[HSE06 on r2SCAN geometries] a-InGaZnO4 at a low density of 5.24 g/cm³, O atom (bonded to 2 Ga and 1 Zn; 3.45 Å from the defect) at interstitial H (charge +1; as a hydroxyl; nearest metals Zn at 2.4 Å, Zn at 2.5 Å, In at 2.7 Å, Ga at 3.5 Å and In at 3.6 Å) (remark: such values missed their lab check; a learned potential made the glass): ¹⁷O QCC (C_Q) = -6.05 MHz